We ran r2SCAN on a N<sub>O</sub> center in monoclinic HfO<sub>2</sub> [P2<sub>1</sub>/c] (on the O site with 3 Hf neighbours at a mean 2.08 Å, net spin 1 μB at charge +6 and 0 μB at charge +5, in a metastable form at charge +5) (remark: it has rearranged away from the named sites; an unsure charge correction; one charge would lose its carrier to a band; the host also self-traps holes; such barriers missed their lab check, and real ones can be far lower) and found that its ΔE<sub>b</sub> for hole capture, q = +5 (classical, from potential energy curves along the configuration coordinate) is 0.62 eV.